OH-terminated amorphous HfO<sub>2</sub> (6.7 OH nm⁻²), reaction O-H* + Hf(MeCp)2Me(OMe) → O-Hf(MeCp)2Me* + MeOH (Hf(MeCp)2Me(OMe) = methoxo(methyl)bis(methylcyclopentadienyl)hafnium) at a full inhibitor layer of ethanol (bound by EtOH + OH* → C2H5O* + H2O; 5.9 per nm²), 10 Pa gas pressure, 1.19 nm² cell; transition-state theory on rev-vdW-DF2//r2SCAN+rVV10 (remark: not checked against measurements; a surface atom is drawn up, over an unknown barrier; an unconfirmed saddle; one patch of a glass that a learned potential made; the separated products may be too high; with estimated vibrations); log10 of net reaction events per site per second at 150 °C, disregarding competing reactions: -29.8; log10 of net reaction events per site per second at 250 °C, disregarding competing reactions: -24.8; log10 of net reaction events per site per second at 350 °C, disregarding competing reactions: -21.5
OH-terminated amorphous SiO<sub>2</sub> (4.1 OH nm⁻²), reaction O-H* + GaCl3 → O-GaCl2* + HCl at a full inhibitor layer of (dimethylamino)trimethylsilane (bound by SiMe3(NMe2) + H* → SiC3H9* + C2H7N; 2.8 per nm²), less one molecule per cell,, 10 Pa gas pressure, 1.45 nm² cell; transition-state theory on optB88-vdW//r2SCAN+rVV10 (remark: not checked against measurements; one patch of a glass that a learned potential made; the slab has a lower form; with estimated vibrations); log10 of net reaction events per site per second at 150 °C, disregarding competing reactions: 2.5; log10 of net reaction events per site per second at 250 °C, disregarding competing reactions: 2.0; log10 of net reaction events per site per second at 350 °C, disregarding competing reactions: 1.5